First-principles data

compound; symmetry; case; method; remark; result
Cu2CdO4; I41/a; -; HSE06; -; "lattice constant a 5.686 Å; lattice constant c 9.269 Å"
In₂Al₂PAs₃; Cmm2, No. 35; -; r²SCAN; -; volume 25 Å³/atom
TiGeO₄(100) surface; C2/m, No. 12; 9.3 Å thin film; r2SCAN+D3(BJ); -; calculated band gap 2.4 eV
Ga7As5Sb2; Imm2; neutral As vacancy (site 1 of 3), 28-atom cell, from the pure elements; PBEsol; -; defect formation energy 2.8 eV
FeZn(110) surface; P4/mmm, No. 123; 5.4 Å thin film; HSE06; -; calculated band gap 0.0 eV
Rb₂LiSb; Cmcm, No. 63; -; r²SCAN; -; median energy of the optical transitions 3.132 eV
CaNiAsN; P4/nmm, No. 129; -; r²SCAN; -; density of states within about 0.2 eV of the Fermi level 0.419 states/eV per atom
6R-CaSi2; R-3m; neutral Si vacancy (site 1 of 2), 24-atom cell, Si-rich; SCAN+rVV10; doubtful: it includes the strain energy of another functional's geometry; defect formation energy 1.1 eV
Co₂Ni(101) surface; I4₁/amd, No. 141; 10.3 Å thin film; r²SCAN; -; surface energy 2.7 J/m2
MoMnInC; P3̄m1, No. 164; -; PBEsol+DMFT; -; "largest lasting moment of a d shell in the paramagnet 1.939 μB; largest instantaneous moment of a d shell 2.624 μB"
Ni₃Ga₂Al(112̄0) surface; P3̄m1, No. 164; 8.1 Å thin film; HSEsol; -; density of states within about 0.2 eV of the Fermi level 0.337 states/eV per atom
Heusler NbNi₂Sn; -; gallium-for-tin substitution, sublattice concentration 1/8; r2SCAN+rVV10; -; substitution energy -0.8 eV
Sn₃Si₅C₆Ge₂; P1, No. 1; aluminum-for-silicon substitution (site 5 of 5), sublattice concentration 1/10; SOGGA; doubtful: it includes the strain energy of another functional's geometry; substitution energy -0.8 eV
pyrochlore Lu₂Ti₂O₇; -; tungsten-for-titanium substitution, sublattice concentration 1/8; r2SCAN+rVV10; doubtful: the moment doesn't fit the electron count, so bands are partly filled on this k-mesh; "net spin moment of the cell 1.889 μB; largest spin moment on one atom 0.832 μB"
Nb₆MoSn; Pm3̄, No. 200; neutral niobium vacancy, calculated in a cell of 32 atoms; BEEF-vdW; -; density of states within about 0.4 eV of the Fermi level 0.885 states/eV per atom
ScPdNiGa; F-43m; (110) surface, 6.5 Å film; r²SCAN; -; "mean distance to the nearest neighbour 2.568 Å; distance between the film's outermost nuclei 4.595 Å; shortest distance between two atoms 2.462 Å"
Pd₄Ni; -; (001) slab, ≈9-Å-thick layer, film plane {100} in the underlying cubic frame, outermost Pd exchanged for Li; LDA; -; net moment 0.1 μB/atom
Zr₂TiGeO₈; C222, No. 21; neutral titanium self-interstitial, 48-atom supercell, elemental reference states; PBEsol; -; defect formation energy 0.4 eV
SrRhAs; P6₃/mmc, No. 194; neutral strontium self-interstitial, calculated in a cell of 24 atoms; PBEsol; -; density of states within about 0.4 eV of the Fermi level 0.650 states/eV per atom
Sc₆As₂S(110) surface; C2/m, No. 12; 3.5 Å thin film; optPBE-vdW; doubtful: it includes the strain energy of another functional's geometry; surface energy 1.4 J/m2
HfAuAg; -; (110) slab, approximately 8 Å thick, with Cu on the outermost Ag sites; HISS; -; work function 4.4 eV
Au5CuBi; P4/mmm; -; r2SCAN+SOC; -; density of states within about 0.4 eV of the Fermi level 0.353 states/eV per atom
TlCuTiTe₃(010) surface; P2₁/m, No. 11; 7.8 Å thin film; SCAN+rVV10; doubtful: it includes the strain energy of another functional's geometry; surface energy 0.4 J/m2
AgAl₅; P4/mmm, No. 123; gallium-for-aluminum substitution (site 1 of 3), sublattice concentration 1/20; r²SCAN; -; substitution energy 0.2 eV
Al₂In₂AsSb₃; C2, No. 5; -; PBEsol; -; "hole mass (harmonic mean over directions) 0.079 m_e; shear modulus (Hill average) 26.29 GPa; Young's modulus (Hill average) 67.41 GPa; highest zone-centre vibration of the computed cell 327.3 cm⁻¹; energy of mixing from In4AsSb3 and Al4AsSb3 in the I-42m structure 0.231 meV/atom; Poisson's ratio (Hill average) 0.282"
PtPd₂Ni₄(112̄0) surface; R3m, No. 160; 4.0 Å thin film; r²SCAN; -; "mean distance to the nearest neighbour 2.460 Å; distance between the film's outermost nuclei 2.692 Å; shortest distance between two atoms 2.235 Å"
InAlS₂(100) surface; C2, No. 5; 20.0 Å thin film; mBEEF; -; ionization energy 4.9 eV
Ti₂W₃(0001) surface; R3̄m, No. 166; 4.6 Å thin film; PBEsol+DMFT; -; "largest lasting moment of a d shell in the paramagnet 0.143 μB; largest instantaneous moment of a d shell 1.610 μB"
V2Pd; P4/nmm; (100) surface, 7.4 Å film; LDA; doubtful; work function 3.8 eV
Co3Si; Pmmn; -; PBEsol+DMFT; -; "largest lasting moment of a d shell in the paramagnet 0.441 μB; largest instantaneous moment of a d shell 1.469 μB; mass enhancement of the quasiparticles 1.723"
Fe₃GaAl₂; P4/mmm, No. 123; -; PET-OMat-S (machine-learned potential); -; bulk modulus 166 GPa
Ag2CuInSe4; I-42m; -; HSE06; -; calculated band gap 0.0 eV